First-principles data

BH_ads on rhodium (100)
functional: rev-vdW-DF2
remark: some starts fell apart, so it may be short-lived
shortest bond from adsorbate B to surface Rh: 2.04 Å
shortest bond from adsorbate H to surface Rh: 1.73 Å
B-H bond length within the adsorbate: 1.41 Å

the reaction BH3* → BH2* + H* on Ir(111) precovered with 3.1 acac per nm², 1.61 nm² cell, acac: acetylacetonate
functional: RPBE//rev-vdW-DF2
remark: an adsorbed state may be short-lived; the layer has a lower arrangement that the search missed; the search may have missed a lower arrangement of the layer; no saddle was found on the path; further bonds break past the saddle; the top lies below the separated reactants or products
energy of the proposed path's top above the adsorbed reactant: 0.16 eV

rutile (titanium dioxide), Ti-site Ir, charge +1, spin 1, about D2h symmetry, nucleus: O with 1 Ir at 1.97 Å and 2 Ti at 1.97 to 1.99 Å, 1.97 Å from the atom with the most spin, mean of 4 alike
functional: r²SCAN on HSE06 geometries
quadrupole coupling eQVzz/h of ¹⁷O: -4.72 MHz
net spin on the atom (in its Voronoi cell): 0.094 electrons

surface reaction Al(CH$_{3}$)$_{3}$(ads) → Al(CH$_{3}$)$_{2}$(ads) + CH$_{3}$(ads) on N(CH$_{3}$)$_{2}$-covered Mo(321) (3.6 N(CH$_{3}$)$_{2}$ per nm²), surface cell area 1.11 nm²
functional: harmonic transition-state theory on RPBE//rev-vdW-DF2
remark: the layer rearranges into a higher form than its reference, and a lower one may exist; may be too fast, as any rise to the separated fragments isn't counted
log10 of the reaction probability per collision from the gas (300 °C, if the layer doesn't block it): -24.3